Computed values

According to DFT (PBE), the (11-20) Zr2CN surface [R-3m, No. 166] (t_film = 8.2 Å) (remark: doubtful: it includes the strain energy of another functional's geometry) has an E_surf of 3.0 J/m².
At the DFT (PBE) level, the (100) surface of Ru3Co [Imm2] (8.0 Å film) (remark: doubtful: it includes the strain energy of another functional's geometry) shows an E_surf of 3.2 J/m².
According to DFT (PBE), the (100) AuGa surface [Pnma, No. 62] (t_film = 6.2 Å) has an E_surf of 0.7 J/m².
At the DFT (PBEsol) level, the (010) RhCo surface [Amm2, No. 38] (t_film = 3.7 Å) shows an E_surf of 2.7 J/m².